{"formula": "the reaction C2H6* → 2 CH3* on W(110)", "xc": "optB88-vdW//rev-vdW-DF2", "remark": "the same calculation in rev-vdW-DF2 missed its lab check; only an estimate, as no saddle converged", "Ea from the adsorbed reactant [eV]": 1.54, "Ea,app (from the gas-phase reactant) [eV]": 1.25}
{"formula": "reaction Ni(CH2CHCH2)(Cp)* → Ni(cyclo[CCHCHCHCH])(CH2CHCH2)* + H* on Ni-terminated δ-Ni2Si(100) (axes b < a < c) precovered with 7.6 H per nm²", "case": "A = 1.05 nm²", "xc": "RPBE//rev-vdW-DF2", "remark": "the layer rearranges into a higher form than its reference, and a lower one may exist; an adsorbate's ring lies on the surface, and has nearly left its metal; DFT didn't follow the whole path; the reactant is unbound in this method, so this means little", "Ea from the adsorbed reactant [eV]": 1.29}
{"formula": "the reaction (CH3)3CNH2* → CH3C(CH2)(CH3)NH2* + H* on Pt(111)", "xc": "RPBE//rev-vdW-DF2", "Ea from the adsorbed reactant [eV]": 1.12, "Ea,app (from the gas-phase reactant) [eV]": 0.71}
{"formula": "reaction CH4* → CH3* + H* on Si-terminated C54-TiSi2(111) precovered with 10.3 CH3 per nm²", "case": "A = 1.36 nm²", "xc": "rev-vdW-DF2", "remark": "this method missed its lab check on clean surfaces' barriers; the surface itself rearranges; the layer rearranges into a lower form than its reference; the layer has a lower arrangement that the search missed; the barrier may be too high, as the path starts above the reactants' lowest state; counts from the reactant's rearranged layer; the top may be too high, as its layer is in a higher form than the reactant's; may include a further rebuilding of the surface", "Ea from the adsorbed reactant [eV]": 3.22}
{"formula": "SiH3* → SiH2* + H* on Ru/Si-terminated CsCl-type RuSi(110) with 14.4 Si/nm² preadsorbed", "case": "A = 0.97 nm²", "xc": "RPBE//rev-vdW-DF2", "remark": "the surface itself rearranges; the barrier may be too high, as the path starts above the reactants' lowest state", "Ea from the adsorbed reactant [eV]": 1.16, "reverse activation energy relative to the separately adsorbed products [eV]": 1.04}
{"formula": "CH3N(C)CH(O)CHN(C)CH3* fragmentation step giving CH3N(C)CHCHO* + CH3NC* on an Co(0001) slab", "xc": "r2SCAN+rVV10//rev-vdW-DF2", "remark": "the same calculation in rev-vdW-DF2 missed its lab check", "Ea from the adsorbed reactant [eV]": 0.15}
{"formula": "dissociation of adsorbed Al(CH3CH(CH2)CH3)I into adsorbed AlI and adsorbed CH3CH(CH2)CH3 on Al-terminated D023-ZrAl3(110)", "xc": "RPBE//rev-vdW-DF2", "Ea from the adsorbed reactant [eV]": 0.52}
{"formula": "the reaction SiH2I2* → SiH2I* + I* on Si/Ti-terminated Ti5Si3(0001)", "xc": "r2SCAN+rVV10//rev-vdW-DF2", "remark": "the same calculation in rev-vdW-DF2 missed its lab check; run without spin, with rev-vdW-DF2's change with spin added; the program warned about an electronic state; an adsorbate has partly split; it probably has a faster way to split", "Ea from the adsorbed reactant [eV]": 0.32}
{"formula": "reaction Si2Cl6* → 2 SiCl3* on Co/Si-terminated CoSi(100) precovered with 0.6 iPr-dad per nm²", "case": "1.56 nm² cell, iPr-dad: 1,4-diisopropyl-1,4-diazabutadiene", "xc": "r2SCAN+rVV10//rev-vdW-DF2", "remark": "the same calculation in rev-vdW-DF2 missed its lab check on clean surfaces' barriers; an adsorbed state may be short-lived; the saddle is mainly another motion than the bond's breaking; the slab's lower magnetic state isn't used; further bonds break past the saddle", "Ea from the adsorbed reactant [eV]": 0.28}
{"formula": "reaction Rh(cod)(Cp)* → Rh(Cp)* + cod* on Rh(211) precovered with 7.9 O per nm²", "case": "1.78 nm² cell, cod: 1,5-cyclooctadiene", "xc": "r2SCAN+rVV10//rev-vdW-DF2", "remark": "the same calculation in rev-vdW-DF2 missed its lab check on clean surfaces' barriers; the surface itself rearranges; the layer rearranges into a higher form than its reference, and a lower one may exist; an adsorbate's ring lies on the surface, and has nearly left its metal; DFT didn't follow the whole path; the slab's lower magnetic state isn't used", "Ea from the adsorbed reactant [eV]": 1.48}
{"formula": "the reaction CH3N(C)CH2C(CH3)O* → CH3N(C)CH2C(CH2)O* + H* on Ni(111)", "xc": "RPBE//rev-vdW-DF2", "Ea from the adsorbed reactant [eV]": 0.55}
{"formula": "the reaction CH3CH2OH* → CH2CH2OH* + H* on Ru(0001) precovered with 4.9 C2H5 per nm²", "case": "1.02 nm² cell", "xc": "r2SCAN+rVV10//rev-vdW-DF2", "remark": "the same calculation in rev-vdW-DF2 missed its lab check on clean surfaces' barriers; the layer has a lower arrangement that the search missed; the search may have missed a lower arrangement of the layer", "Ea from the adsorbed reactant [eV]": 0.88, "reverse activation energy relative to the separately adsorbed products [eV]": 0.80, "Ea,app (from the gas-phase reactant) [eV]": 0.08, "TS energy shift, covered minus clean surface, gas-referenced [eV]": 0.53}
{"formula": "surface reaction C2H5_ads → C2H4_ads + H_ads on single-crystal Ir(100)", "xc": "r2SCAN+rVV10//rev-vdW-DF2", "remark": "the same calculation in rev-vdW-DF2 missed its lab check", "Ea from the adsorbed reactant [eV]": 0.21}
{"formula": "dissociation of adsorbed SiH3SiH2 into adsorbed SiH3 and SiH2 on the Si-terminated Mo5Si3(110) surface", "xc": "optB88-vdW//rev-vdW-DF2", "remark": "the same calculation in rev-vdW-DF2 missed its lab check", "Ea from the adsorbed reactant [eV]": 0.44}
{"formula": "reaction SiBrCH3* → SiCH3* + Br* on Si-terminated ZrSi2(021) (axes c < a < b)", "xc": "rev-vdW-DF2", "remark": "this method missed its lab check", "Ea from the adsorbed reactant [eV]": 0.19}
{"formula": "dissociation of adsorbed HI into H and I on the mixed Mo/Si-terminated (110) surface of tetragonal MoSi2", "xc": "RPBE//rev-vdW-DF2", "Ea from the adsorbed reactant [eV]": 0.15, "Ea,app (from the gas-phase reactant) [eV]": -0.10}
{"formula": "dissociation of adsorbed Al(C2H5)2I into adsorbed Al(C2H5)I and C2H5 on Al/Cu-terminated η2-CuAl(001) (axis setting b < c < a)", "xc": "RPBE//rev-vdW-DF2", "Ea from the adsorbed reactant [eV]": 0.10, "Ea,app (from the gas-phase reactant) [eV]": -0.59}
{"formula": "reaction AlH(N(CH3)3)* → AlH* + N(CH3)3* on Al/Cu-terminated θ-CuAl2(101)", "xc": "RPBE//rev-vdW-DF2", "Ea from the adsorbed reactant [eV]": 0.69}
{"formula": "the reaction MoF5* → MoF4* + F* on Mo(110) precovered with 14.3 Al per nm²", "case": "1.12 nm² cell", "xc": "r2SCAN+rVV10//rev-vdW-DF2", "remark": "the same calculation in rev-vdW-DF2 missed its lab check on clean surfaces' barriers; an adsorbed state may be short-lived; it may split as it lands", "Ea from the adsorbed reactant [eV]": 0.05}
{"formula": "decomposition of SiH3CH3* to CH3* + SiH3* on Cl-covered Ni/Si-terminated NiSi(111) at 6.9 Cl/nm²", "case": "A = 1.16 nm²", "xc": "optB88-vdW//rev-vdW-DF2", "remark": "the same calculation in rev-vdW-DF2 missed its lab check on clean surfaces' barriers; the barrier may be too high, as the path starts above the reactants' lowest state; the saddle has no imaginary mode on a rigid slab; the layer rearranges into a higher form than its reference, and a lower one may exist", "Ea from the adsorbed reactant [eV]": 2.13, "Ea,app (from the gas-phase reactant) [eV]": 1.68}
{"formula": "the reaction Hf(HN(CH3)2)(N(CH3)2)2(NH2)(Cp)* → Hf(N(CH3)2)2(NH2)(Cp)* + HN(CH3)2* on Hf/N-terminated HfN(100)", "xc": "optB88-vdW//rev-vdW-DF2", "remark": "the same calculation in rev-vdW-DF2 missed its lab check; only an estimate, as no saddle converged", "Ea from the adsorbed reactant [eV]": 0.28}
{"formula": "the reaction Sc(cyclo[C(CH2)CHCHCHCH])(MeCp)2* → Sc(MeCp)2* + cyclo[C(CH2)CHCHCHCH]* on Al/Sc-terminated Al3Sc(111)", "xc": "RPBE//rev-vdW-DF2", "remark": "a bond is so stretched that an adsorbate may be little more than its pieces; an adsorbate's ring lies on the surface, and has nearly left its metal; the surface itself rearranges", "Ea from the adsorbed reactant [eV]": 0.12}
{"formula": "surface reaction CoCl2_ad → CoCl_ad + Cl_ad on Si-terminated CoSi2(111) in the presence of 5.4 coadsorbed Co per nm²", "case": "A = 1.12 nm²", "xc": "RPBE//rev-vdW-DF2", "Ea from the adsorbed reactant [eV]": 0.45, "reverse activation energy relative to the separately adsorbed products [eV]": 0.21, "Ea,app (from the gas-phase reactant) [eV]": -2.40, "TS energy shift, covered minus clean surface, gas-referenced [eV]": -0.34}
{"formula": "splitting of surface-bound RhCl2 into surface-bound RhCl and Cl on the Al/Rh-terminated (110) face of RhAl already carrying 4.9 adsorbed iodine atoms per square nanometer", "case": "A = 1.01 nm²", "xc": "RPBE//rev-vdW-DF2", "remark": "the saddle has no imaginary mode on a rigid slab", "Ea from the adsorbed reactant [eV]": 0.27, "reverse activation energy relative to the separately adsorbed products [eV]": 0.71, "TS energy shift, covered minus clean surface, gas-referenced [eV]": 1.29}
{"formula": "MoO2Br2* → MoO2Br* + Br* on Si-terminated Mo3Si(110) with 7.4 Br nm⁻² preadsorbed", "case": "A = 1.35 nm²", "xc": "RPBE//rev-vdW-DF2", "remark": "only an estimate, as no saddle converged; the reactant is unbound in this method, so this means little", "Ea from the adsorbed reactant [eV]": 3.66}
{"formula": "the reaction SiHCl3* → SiCl3* + H* on Si-terminated TaSi2(10-12) precovered with 7.9 CH3O per nm²", "case": "1.53 nm² cell", "xc": "optB88-vdW//rev-vdW-DF2", "remark": "the same calculation in rev-vdW-DF2 missed its lab check on clean surfaces' barriers; the surface itself rearranges; the layer rearranges into a lower form than its reference; an adsorbed state may be short-lived; the layer has a lower arrangement that the search missed; counts from the reactant's rearranged layer; the search may have missed a lower arrangement of the layer; may include a further rebuilding of the surface; the barrier may be too low, as DFT didn't follow the whole path", "Ea from the adsorbed reactant [eV]": 0.56}
{"formula": "surface reaction cyclo[C(CH3)(SiCl3)CHCHCHCH]* → (MeCp)* + SiCl3* over Si-terminated HfSi(210), axis setting b < c < a", "xc": "r2SCAN+rVV10//rev-vdW-DF2", "remark": "the same calculation in rev-vdW-DF2 missed its lab check", "Ea from the adsorbed reactant [eV]": 1.11, "Ea,app (from the gas-phase reactant) [eV]": -0.16}
{"formula": "AlCl2I(a) → AlCl2(a) + I(a) on the Al-terminated (100) face of NiAl", "xc": "RPBE//rev-vdW-DF2", "Ea from the adsorbed reactant [eV]": 0.18, "Ea,app (from the gas-phase reactant) [eV]": -1.80}
{"formula": "Nb(CH3)3Cl2* dissociation to Nb(CH3)2Cl2* and CH3* on the Si-terminated NbSi2(10-12) surface at a precoverage of 5.2 I nm⁻²", "case": "A = 1.53 nm²", "xc": "rev-vdW-DF2", "remark": "this method missed its lab check on clean surfaces' barriers; the layer rearranges into a higher form than its reference, and a lower one may exist", "Ea from the adsorbed reactant [eV]": 2.25, "Ea,app (from the gas-phase reactant) [eV]": 1.60}
{"formula": "dissociation of adsorbed RhCl3 into adsorbed RhCl2 and adsorbed Cl on the Si-terminated (011) surface of MnP-type RhSi (b < a < c setting) precovered with 8.2 I per nm²", "case": "A = 1.58 nm²", "xc": "optB88-vdW//rev-vdW-DF2", "remark": "the same calculation in rev-vdW-DF2 missed its lab check on clean surfaces' barriers; the layer rearranges into a higher form than its reference, and a lower one may exist; the saddle has no imaginary mode on a rigid slab", "Ea from the adsorbed reactant [eV]": 0.67}
{"formula": "decomposition of adsorbed cyclo[CH2CH2CHCHCH] to adsorbed cyclopentadiene and an adsorbed hydrogen atom on the Al/Ru-terminated (110) face of RuAl", "xc": "RPBE//rev-vdW-DF2", "Ea from the adsorbed reactant [eV]": 0.23}
{"formula": "SiClI* → SiI* + Cl* on the Sc/Si-terminated ScSi(010) surface (lattice constants c < a < b)", "xc": "r2SCAN+rVV10//rev-vdW-DF2", "remark": "the same calculation in rev-vdW-DF2 missed its lab check; the saddle is mainly another motion than the bond's breaking", "Ea from the adsorbed reactant [eV]": 0.02}